{"compound": "RbAlSbH", "space_group": "P3m1, No. 156", "method": "WC", "mean atomic volume [A^3/atom]": 26.2}